DFT results

[r2SCAN] V3Re2Os2Al (space group I4/mmm): elastic shear modulus = 156 GPa, elastic modulus = 396 GPa
[r2SCAN] Al2Mg3Ge3P8 (space group P-4): elastic shear modulus = 39 GPa, elastic modulus = 100 GPa